Simulation summary

Q: What does HSE give for a (10-10)-oriented surface of intermetallic Sc4Rh2CuZn in R-3m (5.3 Å slab) (remark: doubtful: it includes the strain energy of another functional's geometry)?
A: The surface energy per unit area is 1.6 J/m2.

Q: What does r²SCAN give for a (0 0 1)-oriented surface of intermetallic PdNi2Sn4 in C2/m (15.2 Å slab)?
A: The surface energy per unit area is 1.0 J/m2.

Task: estimate the PET-MAD-S 1.6 (machine-learned potential) result for a (1 0 1)-oriented surface of silver bismuth fluoride AgBiF4 in P4/mmm (13.0 Å slab).
Answer: surface energy per unit area 0.4 J/m2

Task: estimate the r²SCAN result for a (11-20)-oriented surface of Al4PAsSb2 in P3m1 (10.3 Å slab).
Answer: surface energy per unit area 0.6 J/m2

Task: estimate the GGA-PBEsol result for a (1 1 0)-oriented surface of intermetallic Pd8Cu in I4/mmm (11.5 Å slab).
Answer: surface energy per unit area 1.9 J/m2

Q: What does r²SCAN give for a (0 1 0)-oriented surface of intermetallic Y3Co2Sn3 in C2/m (6.5 Å slab)?
A: The surface energy per unit area is 1.5 J/m2.

Q: What does MACE-MPA-0 (machine-learned potential) give for a (1 0 0)-oriented surface of intermetallic Rh2In2Sn in P4/mbm (3.5 Å slab)?
A: The surface energy per unit area is 1.0 J/m2.

Task: estimate the HSE result for a (0 1 0)-oriented surface of In2AlAs2Sb in Cm (6.5 Å slab).
Answer: surface energy per unit area 0.6 J/m2